DFT results

compound	case	functional	d(Ta–O_ligand) [angstrom]	shortest Ta–OH bond length [angstrom]	max. tantalum–hydroxide bond length r(Ta–OH) [angstrom]	Ta–OH2 bond length [angstrom]
[Ta(O2)(OH)4(H2O)]⁻(aq)	distorted pentagonal bipyramidal, singlet, ligand bound by 2 O; ligand, in any protonation state: peroxide	B3LYP-D4/C-PCM with no outer waters	2.013	2.001	2.038	2.335